Calculated properties

Crystal, Space group, Theory, Volume per atom [Å^3/atom]
Sc2Fe2CSn2, C2/m, PBEsol, 16.1